{"formula": "the aqueous cleavage of the Si-Ge bond of Si(GeH3)(OH)2-GeH3 (a cluster model of SiGe) by OH⁻", "case": "4 further explicit waters, etchant at 1 mol/L, associative path", "xc": "LC-ωPBE-D3(BJ)/SMD//B3LYP-D4", "remark": "this method missed its lab check; the change with temperature is unreliable; ωB97M-V's barriers for Ge and SiGe are far above those from measured etch rates", "log10 of the reaction rate per bond in 1/s from the Eyring equation at 80 °C with 1 M etchant": 3.6}
{"formula": "bixbyite indium oxide", "sg": "Ia-3, No. 206", "case": "point defect Ir_In, 6-fold O-coordinated In site, mean distance 2.18 Å, total magnetic moment 3 μB for q = +3 and 2 μB for q = +2", "xc": "DD-r2SCAN", "remark": "such values missed their lab check", "vertical emission energy for radiative capture of an electron by the defect in charge state +3 [eV]": 2.06}
{"formula": "MoF6 adsorbed on Si-terminated tetragonal MoSi2(112) precovered with 6.5 Cl per nm²", "case": "1.24 nm² cell", "xc": "RPBE//rev-vdW-DF2", "remark": "the same calculation in rev-vdW-DF2 missed its lab check on clean surfaces; the surface itself rearranges; the layer rearranges into a higher form than its reference, and a lower one may exist; a ligand has nearly left the adsorbed molecule; may include a further rebuilding of the surface", "adsorption energy relative to that on the clean surface (positive = destabilized) [eV]": 2.08}
{"formula": "a-GaZnO (Ga:Zn = 1:5)", "case": "O atom (of a hydroxyl; neighbours Zn at 1.92 Å (which has 4 O), Zn at 1.95 Å (4 O); H at 0.991 Å; 0.99 Å from the defect) at interstitial H (charge +1; as a hydroxyl; nearest metals Zn at 2.5 Å, Zn at 2.5 Å, Zn at 2.6 Å, Zn at 2.8 Å and Zn at 2.9 Å)", "xc": "HSE06 on r2SCAN geometries", "remark": "such values missed their lab check; a learned potential made the glass; includes a lasting rearrangement of the glass", "nuclear quadrupole coupling constant C_Q of ¹⁷O [MHz]": -5.56, "quadrupole asymmetry parameter η": 0.73}
{"formula": "elementary step Al(C₂H₅)I* → Al(C₂H₅)* + I* on the Al/Cu-terminated η2-CuAl(001) surface, with cell axes ordered b < c < a", "xc": "RPBE//rev-vdW-DF2", "remark": "this method puts whole depositions too far uphill", "energy of reaction with all species adsorbed separately [eV]": -0.15}
{"formula": "Ge(OH)₃–OGe(OH)₃ + H₃O⁺(aq) (Ge–O acid hydrolysis, GeO₂ cluster model)", "case": "6 additional explicit H₂O, etchant at 1 mol L⁻¹, associative reaction path", "xc": "LC-ωPBE-D3(BJ)/SMD//B3LYP-D4", "remark": "this method missed its lab check; probably too high, as the hydronium must stay beside the bond", "G(reactant complex) − G(separated reactants) at 25 °C [kJ mol⁻¹]": 20.8, "ΔG‡(TS1) vs. separated reactants (Ge–O formation, 25 °C) [kJ mol⁻¹]": 48.7, "G_rel of the 1st intermediate (adduct, T = 25 °C, referenced to separated reactants) [kJ mol⁻¹]": 37.8, "free energy of the hydrogen-transfer transition state TS2 with respect to the isolated reactants at 25 °C [kJ mol⁻¹]": 43.5, "Gibbs free energy change from the separated reactants to the second intermediate, an adduct, at 25 °C [kJ mol⁻¹]": 42.5, "Gibbs free energy of TS3 (H transfer) relative to the separated reactants at 25 °C [kJ mol⁻¹]": 46.5}
{"formula": "tetragonal titanium trialuminide", "sg": "I4/mmm, No. 139", "case": "Br interstitial migration, stable site: Br in place of Al, Al pushed out, fastest path inside the (001) plane, 1 bar partial pressure of both HBr and H₂, dilute, no compound forming", "xc": "PBEsol + harmonic transition-state theory on rescaled r2SCAN geometries and vibrations", "remark": "not checked against measurements; one saddle of the network is mostly a move of host atoms, with an assumed prefactor", "base-10 logarithm of the permeability in atoms per meter per second at 100 °C": -60.5, "base-10 logarithm of the permeability in atoms per meter per second at 400 °C": -26.2, "base-10 logarithm of the permeability in atoms per meter per second at 800 °C": -10.1}
{"formula": "cubic barium fluoride", "sg": "Fm-3m, No. 225", "case": "fluorite phase, (001)[110] shear deformation with the remaining strain components free to relax", "xc": "GGA-PBEsol", "true shear stress τ at γ = 21% [GPa]": 4.54}
{"formula": "a-GaZnO (Ga:Zn = 1:2)", "case": "O atom (bonded to 1 Ga and 3 Zn; to 1 Ga and 2 Zn without the defect; 3.88 Å from the defect) at interstitial H (charge -1; as H on metal; nearest metals Ga at 1.6 Å, Zn at 1.7 Å, Zn at 2.8 Å, Ga at 3.1 Å and Zn at 3.4 Å)", "xc": "r²SCAN", "remark": "such values missed their lab check; a learned potential made the glass; usually not the lowest form at this charge; includes a lasting rearrangement of the glass", "nuclear quadrupole coupling constant C_Q of ¹⁷O [MHz]": -3.82, "quadrupole asymmetry parameter η": 0.47}
{"formula": "hexagonal La2O3", "sg": "P-3m1", "case": "Ge on La's site next to N on O's site, charge +3, spin 1/2, on the O site with 4 La at a mean 2.39 Å, about C1 symmetry, nucleus: N with 1 O at 1.35 Å, 1 Ge at 1.91 Å and 2 La at 2.71 to 2.86 Å, part of the defect and with the most spin", "xc": "DD-PBE0 on HSE06 geometries", "isotropic hyperfine parameter A_iso of ¹⁴N [MHz]": 26.6, "¹⁴N dipolar HFCC A_dip (A∥ = A_iso + 2A_dip) [MHz]": 32.8, "N↑ − N↓ in the atom's Voronoi cell [electrons]": 0.633}
{"formula": "one Mn adatom on a θ-TaN(0001) slab whose next N layer is wholly NH", "case": "before reaction with the surface", "xc": "GGA-PBEsol", "remark": "the same calculation in r2SCAN+rVV10 missed its lab check; rests on an intact structure that is metastable against reacting with the surface; an idealized termination", "−E_ads, relative to the free atom (positive for stable adsorption) [eV]": 2.99}
{"formula": "zinc-blende gallium arsenide", "sg": "F-43m, No. 216", "case": "S_As–Vac_Ga center, charge -1, spin 1/2, about Cs symmetry, nucleus: As with 4 Ga at 2.45 to 2.47 Å, 4.17 Å from the atom with the most spin, mean of 2 alike", "xc": "r2SCAN on HSE06 geometries", "remark": "the isotropic part lacks core polarization; in a test radical the isotropic part was over 25% off the all-electron value", "A_iso(⁷⁵As) [MHz]": 9.91, "⁷⁵As anisotropic HFCC (A∥ − A_iso)/2 [MHz]": 9.01}
{"formula": "rutile germanium dioxide", "case": "As_Ge–Si_Ge center, charge state -1", "xc": "r²SCAN", "remark": "such values missed their lab check", "O 1s core-electron binding energy shift ΔCEBE referenced to defect-free bulk (initial-state model, mean of 2 atoms at a distance of 1.2 Å from the defect centre) [eV]": -0.90, "O 1s core-electron binding energy shift ΔCEBE referenced to defect-free bulk (initial-state model, mean of 2 atoms at a distance of 2.3 Å from the defect centre) [eV]": -0.48, "O 1s core-electron binding energy shift ΔCEBE referenced to defect-free bulk (initial-state model, mean of 2 atoms at a distance of 2.5 Å from the defect centre) [eV]": -0.52, "O 1s core-electron binding energy shift ΔCEBE referenced to defect-free bulk (initial-state model, mean of 2 atoms at a distance of 3.0 Å from the defect centre) [eV]": -0.34, "O 1s core-electron binding energy shift ΔCEBE referenced to defect-free bulk (initial-state model, mean of 2 atoms at a distance of 3.3 Å from the defect centre) [eV]": -0.80, "O 1s core-electron binding energy shift ΔCEBE referenced to defect-free bulk (initial-state model, mean of 2 atoms at a distance of 3.6 Å from the defect centre) [eV]": -0.17}
{"formula": "polar orthorhombic (Pca21) Hf0.5Zr0.5O2 with Sr on 6.25% of the cation sites and compensating vacancies on 3.12% of the O sites", "case": "(001) film at +2% biaxial strain, one quasi-random Hf15Zr15Sr2O62 cell, uniform polarization reversal with oxygen crossing the cation planes, through Pbcm", "xc": "r2SCAN+rVV10", "transition-state volume per cation [Å³]": 34.09, "calculated E_gap (at the transition state) [eV]": 3.79}
{"formula": "a-InZnO (In:Zn = 1:5)", "case": "O atom (bonded to 1 In and 2 Zn at 1.92 to 2.06 Å), quenched structure 4, no defects", "xc": "r2SCAN with semicore states", "remark": "such values missed their lab check; a learned potential made the glass", "nuclear quadrupole coupling constant C_Q of ¹⁷O [MHz]": 4.98}
{"formula": "α-cristobalite SiO2(101) with 2.4 OSiMe3 and 2.4 OH per nm²", "case": "reaction O-H* + InMe3 → O-InMe2* + CH4 (first ligand exchange), 1.63 nm² cell", "xc": "r2SCAN+rVV10", "remark": "not checked against measurements", "reactant Ead (negative for exothermic adsorption) [eV]": -0.72, "final-state energy with the by-product desorbed, referenced to the isolated reactants [eV]": -1.20, "overall reaction energy at the most favourable site found (isolated reactants → isolated products) [eV]": -1.57, "reaction energy ΔE from non-interacting reactants to adsorbed products, desorption not included [eV]": -1.44, "desorption energy E_des of the gaseous product [eV]": 0.24}
{"formula": "third intermediate in the aqueous cleavage of the Si-N bond of Si(NHSiH3)(NH2)2-NHSiH3 (a cluster model of silicon nitride) by two HF", "case": "3 further explicit waters, etchant at 1 mol/L, its parts already together, associative path; at this point: adduct", "xc": "ωB97M-V/SMD//B3LYP-D4", "Si-N WBO (bond to leaving group)": 0.62, "IAO charge on the central Si atom [e]": 1.79, "IAO-derived partial atomic charge on the N being displaced [e]": -1.16}
{"formula": "free-standing (101)-oriented anatase TiO₂ film (I41/amd, 6 cation layers thick)", "case": "bare 2×1 supercell of 39 Å² with 2 La substituting for Ti and 1 O vacancy, dopants in cation layer 2 from the surface", "xc": "one-shot HSE06 on r2SCAN+rVV10 orbitals and geometries", "remark": "not checked against measurements; the k-mesh can miss a band edge", "ionization potential (IP) at the face nearest the dopants [eV]": 8.07, "ionisation energy of the far face [eV]": 8.40}
{"formula": "SiH₂(SiH₃)-H + F⁻ + NH₄⁺ (aq), Si-H bond cleavage (Si cluster)", "case": "reactants plus 3 explicit H2O, preformed etchant complex conc. 1 M, associative mechanism", "xc": "r2SCAN-D4/SMD//B3LYP-D4", "remark": "this method missed its lab check", "G(reactant complex) − G(separated reactants) at 25 °C [kJ mol⁻¹]": 30.2, "ΔG‡(TS1) vs. separated reactants (Si–F formation, 25 °C) [kJ mol⁻¹]": 64.4, "Gibbs free energy change for forming the intermediate adduct from the separated reactants at 25 °C [kJ mol⁻¹]": 61.8, "G_rel of the second TS (Si–H bond rupture with H transfer, 25 °C, zero at the isolated reactants) [kJ mol⁻¹]": 79.4, "free energy of the product complex with respect to the isolated reactants at 25 °C [kJ mol⁻¹]": -16.6}
{"formula": "HZO", "sg": "Cmmm, No. 65", "case": "point defect Mn_Zr, chemical potentials referenced to the elemental phases", "xc": "rev-vdW-DF2 with HSE06 band edges", "remark": "not checked against measurements", "midgap formation energy [eV]": 5.82, "ground-state defect charge for EF − EV = Eg/2 [e]": -1}
{"formula": "aqueous cleavage of the Si-O bond of Si(OH)₃-OC₂H₅ (a cluster model of deposited SiO₂) by HF", "case": "3 additional explicit H₂O, etchant at 1 mol L⁻¹, associative reaction path", "xc": "DLPNO-CCSD(T)/CBS//B3LYP-D4 plus ωB97M-V/SMD solvation", "remark": "this method missed its lab check; the change with temperature is unreliable", "log10 of the reaction rate per bond in 1/s from the Eyring equation at 80 °C with 1 M etchant": 0.3}
{"formula": "hydrogen-terminated germanium (111) with one Ge-H bond per top-layer atom", "case": "etch step (*Ge)GeBr3 + HCl(g) → *GeH + GeBr3Cl(g) (HCl breaking the last Ge-Ge back bond), lateral cell size: 1.25 nm²", "xc": "rev-vdW-DF2//r2SCAN+rVV10", "remark": "not checked against measurements", "initial-state adsorption energy Ead (negative for binding) [eV]": -0.25, "ΣE(isolated products) − ΣE(isolated reactants) [eV]": 0.54, "adsorbed product complex energy with respect to the isolated reactants [eV]": 0.18, "desorption energy of the gas-phase product [eV]": 0.36}
{"formula": "a-InGaZnO (In:Ga:Zn = 3:1:1)", "case": "O atom (bonded to 1 In and 3 Zn; 2.62 Å from the defect) at interstitial H (charge -1; as H on metal; nearest metals Zn at 1.6 Å, In at 1.9 Å, In at 2.3 Å, Zn at 3.0 Å and Zn at 3.5 Å)", "xc": "HSE06 on r2SCAN geometries", "remark": "such values missed their lab check; a learned potential made the glass; usually not the lowest form at this charge", "nuclear quadrupole coupling constant C_Q of ¹⁷O [MHz]": 0.64}
{"formula": "4H-SiC", "sg": "P63mc", "case": "Ga on Si's site next to Si on C's site, 4H polytype, charge 0, spin 1/2, on the hexagonal site of Si and the quasi-cubic site of C, about Cs symmetry, nucleus: C with 4 Si at 1.87 to 1.90 Å, 3.11 Å from the atom with the most spin, mean of 2 alike", "xc": "DD-PBE0 on HSE06 geometries", "isotropic ¹³C hyperfine coupling constant [MHz]": 9.05, "anisotropic ¹³C HFC A_aniso (A∥ = A_iso + 2A_aniso) [MHz]": 5.23, "N↑ − N↓ in the atom's Voronoi cell [electrons]": 0.047}
{"formula": "β-Ga2O3", "sg": "C2/m", "case": "Ti on Ga's site next to a vacancy of O, on the Ga site with 6 O neighbours at a mean 2.00 Å and the O site with 4 Ga neighbours at a mean 2.01 Å, net spin 1 μB at charge +2 and 0 μB at charge +1, in a metastable form at charge +1", "xc": "HISS", "remark": "one charge is never the lowest (negative U); it has rearranged away from the named sites; the pair isn't bound at some charges; one vibration describes it poorly; such values missed their lab check", "HR factor, q = +2, starting at the q = +1 geometry": 59, "ħΩ (charge +2, +2/+1 configuration coordinate) [meV]": 30, "ħΩ (charge +1, +2/+1 configuration coordinate) [meV]": 27}
{"formula": "cubic Al₄Sb₃As", "sg": "P-43m, No. 215", "case": "point defect Siᵢ, atomically ordered alloy, each species in equilibrium with its pure elemental phase", "xc": "r2SCAN+rVV10 with HSE06 band edges", "remark": "a lower state may be missing; not checked against measurements", "midgap formation energy [eV]": 2.55, "ground-state defect charge for EF − EV = Eg/2 [e]": 2}
{"formula": "a-InZnO (In:Zn = 1:2)", "case": "Zn atom (bonded to 4 O; 3.31 Å from the defect) at interstitial H (charge -1; as H on metal; nearest metals Zn at 1.6 Å, In at 1.8 Å, Zn at 2.3 Å, Zn at 3.3 Å and In at 3.4 Å)", "xc": "r²SCAN", "remark": "such values missed their lab check; a learned potential made the glass; usually not the lowest form at this charge", "nuclear quadrupole coupling constant C_Q of ⁶⁷Zn [MHz]": 17.4, "quadrupole asymmetry parameter η": 0.54}
{"formula": "bond scission in SiFI₂* yielding SiFI* + I* on Si-terminated HfSi(210) (axes chosen so that b < c < a)", "xc": "rev-vdW-DF2", "remark": "this method missed its lab check", "forward activation barrier from the adsorbed reactant [eV]": 0.08}
{"formula": "a-InGaZnO (In:Ga:Zn = 2:1:2)", "case": "In atom (bonded to 5 O; 3.74 Å from the defect) at interstitial H (charge -1; as H on metal; nearest metals Zn at 1.6 Å, In at 1.9 Å, Ga at 3.4 Å, Zn at 3.5 Å and Zn at 3.5 Å)", "xc": "r²SCAN", "remark": "such values missed their lab check, which had only other elements; a learned potential made the glass; usually not the lowest form at this charge", "indium-115 quadrupolar coupling C_Q [MHz]": 121, "quadrupole asymmetry parameter η": 0.80}
{"formula": "V_O with 2 N substituting for 2 adjacent O, near the amorphous La₂O₃/amorphous SiO₂ interface", "case": "d_int = 0.5 Å (in a-La₂O₃, from interface #1)", "xc": "HSE06", "remark": "one site in one model; this method missed its lab check", "(0/-1) charge transition level above the VBM of amorphous La₂O₃ [eV]": 3.57, "(-1/-2) charge transition level above the VBM of amorphous La₂O₃ [eV]": 3.70}
{"formula": "a-InGaZnO (In:Ga:Zn = 2:1:3)", "case": "O atom (bonded to 2 In, 1 Ga and 1 Zn at 1.84 to 2.36 Å), quenched structure 5, no defects", "xc": "LAK on r2SCAN geometries", "remark": "such values missed their lab check; a learned potential made the glass", "nuclear quadrupole coupling constant C_Q of ¹⁷O [MHz]": 2.29}
{"formula": "dissociation of adsorbed Si₂H₆ into adsorbed SiH₃SiH₂ and H on the F-covered, Si-terminated Mo₃Si(110) surface (17.7 F nm⁻²)", "case": "periodic surface cell of 1.35 square nanometres", "xc": "RPBE//rev-vdW-DF2", "remark": "the surface itself rearranges; the layer rearranges into a higher form than its reference, and a lower one may exist", "saddle-point energy with respect to the gaseous reactant [eV]": 3.49}